First-principles data

| Formula | Space group | Method | Remark | Heat of formation [eV/atom] |
|---|---|---|---|---|
| Cu₂BrI | P3m1, No. 156 | PBE+D3(BJ) | doubtful: it includes the strain energy of another functional's geometry | -0.29 |
| Ba₂ZrTiO₆ | P4mm, No. 99 | revPBE | doubtful: it includes the strain energy of another functional's geometry | -2.99 |
| CrNbS₄ | Cmmm, No. 65 | DFT (PBE) | doubtful: it includes the strain energy of another functional's geometry | -0.78 |
| Eu₃Pd₁₂Ag₈P₆ | Fm3̄m, No. 225 | PBE+U | - | -0.35 |
| CdIn₂SnO₆ | P6̄m2, No. 187 | r2SCAN+D3(BJ) | doubtful: it includes the strain energy of another functional's geometry | -1.55 |
| HfSi₄C₅ | Cm, No. 8 | DFT (PBE) | - | -0.15 |
| CsCl-type CuZr | - | DFT (PBEsol) | - | -0.12 |
| TaWCo6 | P-6m2 | DFT (PBE) | doubtful: it includes the strain energy of another functional's geometry | -0.11 |
| Co3NiGeSi3 | Pm | r2SCAN meta-GGA | - | -0.36 |
| YScAl2O6 | P-3m1 | DFT (PBE) | - | -3.24 |
| ZnB₄Sn | Pmmm, No. 47 | DFT (PBEsol) | - | 0.48 |
| double perovskite Sr₂VMoO₆ | - | LAK | not the ground state; doubtful: it includes the strain energy of another functional's geometry | -2.88 |